We ran r2SCAN on K2PtH2F8 [P21/c] and found that its energy above hull (E_hull) is 0.0 meV per atom, its atomization energy per atom is 3.63 eV per atom, its density is 3.87 g/cm^3 and its ΔHf (incl. SOC) is -2.174 eV per atom.